First-principles data

Calculations on a Si atom (bonded to 1 F at 1.58 Å and 3 O at 1.60 to 1.62 Å; bonded to the added F; 3.2 Å into the amorphous SiO2 from the interface) at a Si dangling bond (backed by three O) with added F (charge 0; 2.9 Å into the amorphous SiO2 from the interface) in a stack of SiO2/Si(001) with HSE06 ΔSCF (remark: atoms' shifts narrowly missed their lab check; one small model of the interface; the frozen core made Si's shifts 12% too large in test molecules) yield a Si 2p core-level shift (CLS) referenced to the same atom in the defect-free cell of 1.06 eV.